Computed values

amorphous multicomponent oxide with In, Ga and Zn cations in a mole ratio of 1:2:1, In atom (with a share of the trapped electrons; neighbours O at 2.04, 2.17 and 2.20 Å; nearest metal Ga at 2.85 Å; 1.79 Å from the defect) at an O vacancy (charge 0; the missing O was bonded to 1 In, 1 Ga and 1 Zn; nearest metals Ga at 1.7 Å, In at 1.8 Å, Zn at 1.9 Å, Ga at 3.7 Å and In at 4.0 Å) by r²SCAN (remark: a learned potential made the glass) → number of s electrons gained within the atom's sphere on introducing the defect 0.13
amorphous multicomponent oxide with In, Ga and Zn cations in a mole ratio of 1:1:4, Zn atom (with a share of the trapped electrons; neighbours O at 1.96, 1.99 and 2.04 Å; nearest metal Zn at 2.48 Å; 2.11 Å from the defect) at an O vacancy with one H 3.8 Å away (charge -1; as H on metal; the missing O was bonded to 1 In, 1 Ga and 2 Zn; the metals nearest to the vacant site are Zn at 1.6 Å, In at 1.6 Å, Zn at 2.1 Å, Zn at 2.4 Å and Ga at 2.9 Å) by r²SCAN (remark: a learned potential made the glass; it may ionize in a larger cell; metals trap two of the electrons, and in HSE06 such forms are almost never as stable as charge +1) → number of s electrons gained within the atom's sphere on introducing the defect 0.07
glassy Ga2O3, Ga atom (with a share of the trapped electrons; neighbours O at 1.85, 1.89 and 1.92 Å; nearest metal Ga at 2.41 Å; 5.18 Å from the defect) at interstitial H (charge -1; as a hydroxyl; nearest metals Ga at 2.4 Å, Ga at 2.6 Å, Ga at 2.8 Å, Ga at 2.8 Å and Ga at 2.9 Å) by r²SCAN (remark: a learned potential made the glass; metals trap two of the electrons) → number of s electrons gained within the atom's sphere on introducing the defect 0.09
non-crystalline Ga-Zn oxide of metal composition Ga:Zn = 2:1, Ga atom (with a share of the trapped electrons; neighbours O at 1.90, 1.92 and 1.94 Å; nearest metal Zn at 2.35 Å; 1.39 Å from the defect) at an O vacancy with one H 4.1 Å away (charge -1; as H on metal; the missing O was bonded to 2 Ga and 1 Zn; the metals nearest to the vacant site are Zn at 1.3 Å, Ga at 1.4 Å, Ga at 2.5 Å, Ga at 3.3 Å and Ga at 3.7 Å) by r²SCAN (remark: a learned potential made the glass; metals trap two of the electrons; includes a lasting rearrangement of the glass) → number of s electrons gained within the atom's sphere on introducing the defect 0.14
amorphous In-Ga oxide (In:Ga = 1:5), In atom (with a share of the trapped electrons; neighbours O at 2.17, 2.22, 2.24, 2.31 and 2.31 Å; nearest metal Ga at 2.66 Å; 3.66 Å from the defect) at interstitial H (charge -1; as a hydroxyl; nearest metals Ga at 2.4 Å, Ga at 2.6 Å, Ga at 2.7 Å, Ga at 2.7 Å and Ga at 2.8 Å) by r²SCAN (remark: a learned potential made the glass; metals trap two of the electrons, and in HSE06 such forms are almost never as stable as charge +1) → number of s electrons gained within the atom's sphere on introducing the defect 0.07
amorphous In-Ga-Zn oxide (In:Ga:Zn = 5:1:3), In atom (with a share of the trapped electrons; neighbours O at 2.10, 2.17, 2.21 and 2.33 Å; nearest metal In at 2.90 Å; 1.83 Å from the defect) at an O vacancy with one H 2.5 Å away (charge -1; as H on metal; the missing O was bonded to 3 In and 1 Zn; the metals nearest to the vacant site are In at 1.6 Å, In at 1.8 Å, Zn at 2.7 Å, In at 2.7 Å and In at 3.3 Å) by r²SCAN (remark: a learned potential made the glass; metals trap two of the electrons, and in HSE06 such forms are almost never as stable as charge +1) → number of s electrons gained within the atom's sphere on introducing the defect 0.08
amorphous multicomponent oxide with In, Ga and Zn cations in a mole ratio of 2:3:1, In atom (with a share of the trapped electrons; neighbours O at 2.07, 2.12 and 2.17 Å; nearest metal In at 2.77 Å; 1.47 Å from the defect) at an O vacancy with one H 2.6 Å away (charge -1; as H on metal; the missing O was bonded to 3 In; the metals nearest to the vacant site are In at 1.5 Å, In at 2.0 Å, In at 2.3 Å, Ga at 3.1 Å and Zn at 3.2 Å) by r²SCAN (remark: a learned potential made the glass; metals trap two of the electrons, and in HSE06 such forms are almost never as stable as charge +1) → number of s electrons gained within the atom's sphere on introducing the defect 0.14
non-crystalline Ga-Zn oxide of metal composition Ga:Zn = 1:1, Ga atom (with a share of the trapped electrons; neighbours O at 1.89, 1.90 and 1.97 Å; nearest metal Zn at 2.56 Å; 1.52 Å from the defect) at an O vacancy (charge 0; the missing O was bonded to 1 Ga and 2 Zn; nearest metals Ga at 1.5 Å, Zn at 1.8 Å, Zn at 2.1 Å, Ga at 2.8 Å and Ga at 3.3 Å) by r²SCAN (remark: a learned potential made the glass) → number of s electrons gained within the atom's sphere on introducing the defect 0.09
non-crystalline Ga-Zn oxide of metal composition Ga:Zn = 5:1, Ga atom (with a share of the trapped electrons; neighbours O at 1.83, 1.90 and 1.95 Å; nearest metal Ga at 2.43 Å; 3.82 Å from the defect) at interstitial H (charge -1; as a hydroxyl; nearest metals Ga at 2.4 Å, Ga at 2.5 Å, Ga at 2.8 Å, Ga at 3.0 Å and Ga at 3.2 Å) by r²SCAN (remark: a learned potential made the glass; metals trap two of the electrons; includes a lasting rearrangement of the glass) → number of s electrons gained within the atom's sphere on introducing the defect 0.10
amorphous multicomponent oxide with In, Ga and Zn cations in a mole ratio of 2:1:1, Ga atom (with a share of the trapped electrons; neighbours O at 1.84, 1.87 and 1.90 Å; nearest metal In at 2.65 Å; 1.56 Å from the defect) at an O vacancy with one H 2.6 Å away (charge -1; as H on metal; the missing O was bonded to 1 In, 1 Ga and 2 Zn; the metals nearest to the vacant site are Ga at 1.6 Å, In at 1.7 Å, Zn at 2.2 Å, Zn at 2.3 Å and Zn at 3.6 Å) by r²SCAN (remark: a learned potential made the glass; metals trap two of the electrons, and in HSE06 such forms are almost never as stable as charge +1) → number of s electrons gained within the atom's sphere on introducing the defect 0.07
glassy InGaZnO4, Ga atom (with a share of the trapped electrons; neighbours O at 1.91, 1.98 and 1.98 Å; nearest metal Ga at 2.54 Å; 1.79 Å from the defect) at an O vacancy holding one H (charge -1; as H on metal; the missing O was bonded to 1 In and 2 Ga; nearest metals Ga at 1.7 Å, Ga at 1.8 Å, In at 2.4 Å, Zn at 2.8 Å and Zn at 3.2 Å) by r²SCAN (remark: a learned potential made the glass; metals trap two of the electrons, and in HSE06 such forms are almost never as stable as charge +1) → number of s electrons gained within the atom's sphere on introducing the defect 0.14
non-crystalline In-Zn oxide of metal composition In:Zn = 5:1, In atom (with a share of the trapped electrons; neighbours O at 2.09, 2.19, 2.27 and 2.56 Å; nearest metal In at 3.20 Å; 1.71 Å from the defect) at an O vacancy with one H 3.4 Å away (charge -1; as H on metal; the missing O was bonded to 3 In and 1 Zn; the metals nearest to the vacant site are In at 1.7 Å, In at 2.0 Å, In at 2.4 Å, In at 2.5 Å and Zn at 3.7 Å) by r²SCAN (remark: a learned potential made the glass; the structure isn't a minimum in HSE06; it may ionize in a larger cell; metals trap two of the electrons, and in HSE06 such forms are almost never as stable as charge +1) → number of s electrons gained within the atom's sphere on introducing the defect 0.17
non-crystalline In-Zn oxide of metal composition In:Zn = 2:1, In atom (with a share of the trapped electrons; neighbours O at 2.11, 2.22, 2.35 and 2.47 Å; nearest metal In at 2.85 Å; 1.99 Å from the defect) at an O vacancy holding one H (charge -1; as H on metal; the missing O was bonded to 3 In; nearest metals In at 1.9 Å, In at 2.0 Å, In at 2.7 Å, Zn at 3.0 Å and Zn at 3.1 Å) by r²SCAN (remark: a learned potential made the glass; it may ionize in a larger cell; metals trap two of the electrons, and in HSE06 such forms are almost never as stable as charge +1) → number of s electrons gained within the atom's sphere on introducing the defect 0.14
non-crystalline In-Zn oxide of metal composition In:Zn = 1:2, In atom (with a share of the trapped electrons; neighbours O at 2.05, 2.13 and 2.23 Å; nearest metal Zn at 2.63 Å; 3.57 Å from the defect) at interstitial H (charge -1; as a hydroxyl; nearest metals Zn at 2.5 Å, In at 2.8 Å, Zn at 2.9 Å, Zn at 3.1 Å and In at 3.1 Å) by r²SCAN (remark: a learned potential made the glass; it may ionize in a larger cell; metals trap two of the electrons, and in HSE06 such forms are almost never as stable as charge +1) → number of s electrons gained within the atom's sphere on introducing the defect 0.21
amorphous multicomponent oxide with In, Ga and Zn cations in a mole ratio of 3:2:1, In atom (with a share of the trapped electrons; neighbours O at 2.16, 2.21 and 2.48 Å; nearest metal In at 2.97 Å; 3.63 Å from the defect) at an O vacancy holding one H (charge -1; as H on metal; the missing O was bonded to 1 In, 2 Ga and 1 Zn; nearest metals Ga at 1.8 Å, Ga at 2.2 Å, In at 2.5 Å, Ga at 3.0 Å and Zn at 3.2 Å) by r²SCAN (remark: a learned potential made the glass; it may ionize in a larger cell; metals trap two of the electrons, and in HSE06 such forms are almost never as stable as charge +1; includes a lasting rearrangement of the glass) → number of s electrons gained within the atom's sphere on introducing the defect 0.26
non-crystalline In-Zn oxide of metal composition In:Zn = 1:1, In atom (with a share of the trapped electrons; neighbours O at 2.08, 2.12, 2.47 and 2.56 Å; nearest metal Zn at 2.54 Å; 1.86 Å from the defect) at an O vacancy holding one H (charge -1; as H on metal; the missing O was bonded to 1 In and 2 Zn; nearest metals Zn at 1.7 Å, In at 1.9 Å, Zn at 2.0 Å, Zn at 3.1 Å and Zn at 3.4 Å) by r²SCAN (remark: a learned potential made the glass; it may ionize in a larger cell; metals trap two of the electrons, and in HSE06 such forms are almost never as stable as charge +1) → number of s electrons gained within the atom's sphere on introducing the defect 0.17